Simulation summary

Formula	Symmetry	Functional	Largest phonon frequency in the Brillouin zone [cm⁻¹]	Maximum ωLO(Γ) [cm⁻¹]	Centroid of the phonon DOS [cm⁻¹]	Debye temperature from the mean phonon frequency [K]	Largest phonon DOS gap [cm⁻¹]	Vibrational zero-point energy [meV per atom]
Sr2Fe3O3Se2	Pbam	r2SCAN	577	577	209	401	25	38.8